Simulation summary

InS (#12), +3% biaxial strain in the (010) plane, other dimensions held by CHGNet 0.3.0+D3(BJ) (machine-learned potential) (remark: doubtful: it relaxed to a cell whose proportions differ from the given one's by over 8%) → energy relative to the unstrained structure 2.353 meV/atom, average in-plane stress (σ_xx + σ_yy)/2 (tensile > 0) 0.578 GPa
ordered Cd0.75Zn0.25Se (#215) by DFT-LDA → lowest optical-branch frequency at the BZ center (negative for an imaginary mode) 41.84 cm^-1